Crystal  Functional  Remark  Result
dissociation of gaseous PCl₂(SH) into PCl₂ and SH  r²SCAN-D4//ωB97X-D3(BJ)  not checked against measurements  bond dissociation energy at 0 K 2.54 eV
(CH₃)₃CNH₂ ligand loss from Mo((CH₃)₃CNH₂)(NH)* to give Mo(NH)* and (CH₃)₃CNH₂* on the Mo/N-terminated β-Mo₂N(001) surface  harmonic transition-state theory on r²SCAN+rVV10//rev-vdW-DF2  the same calculation in rev-vdW-DF2 missed its lab check on barriers; no saddle, and the path may rise further  log10 of the forward rate constant in s⁻¹ (200 °C) 8.4; log10 of the forward rate constant in s⁻¹ (300 °C) 9.0; log10 of the forward rate constant in s⁻¹ (400 °C) 9.5